DFT results

Within DFT-HSE06, hexagonal Ni-Ag-Pd-Al compound NiAgPd3Al (space group P-6m2) (remark: doubtful) is found to have a density of states within about 0.2 eV of the Fermi energy of 0.247 states/eV per atom. Within mTASK, thortveitite-type Mg2As2O7 (space group C2/m) (+2% uniaxial strain along [010]) is found to have a conduction-band effective mass of 0.51 mₑ. Within DFT-PBEsol, Sc2Se3 (space group Fddd) (-1% biaxial strain in the (001) plane) is found to have a cell volume per atom of 22.8 A^3/atom. Within DFT-r2SCAN, triclinic Ag-Al compound Ag5Al4 (space group P-1) (-1.5% strain applied along the [001] axis) is found to have a distance from silver to the furthest atom in its first coordination sphere of 3.001 Å and a mean strain normal to the load axis of 0.485 %.